DFT results

1. hydroxylated monoclinic ZrO2(-111), with 4.5 bridging OH per nm², surface Zr atom (bonded to 8 O; 1.9 Å below the adsorbate-free surface's top heavy atom) beside intact adsorbed Si(nPr)(OMe)3, coverage 0.75 per nm²: PBEsol ΔSCF on r2SCAN+rVV10 geometries (remark: its lab check passed, but had no case like this; a bond of the surface opens; less sure for a transition metal in a compound) Zr 3d5/2 binding energy shift relative to the substrate peak 0.19 eV